Calculated properties

* Al5P2As2Sb (No. 160): GGA-PBEsol heat of formation -0.4 eV atom⁻¹